Simulation summary

- S substituting for Ni at the coincidence interface of Si-terminated NiSi2(111) with Ti-terminated TiN(111), one solute atom per 0.88 nm², with TiN strained -2.8% and -2.8% to fit a 7:12 surface-cell match at 10.9° rotation: DFT (r2SCAN) (remark: not checked against measurements; an idealized interface, with no sites tried inside the TiN; the conductor would break within itself first) ΔE_seg (substitutional site in bulk NiSi₂ → TiN fracture surface, < 0 if bound) -5.78 eV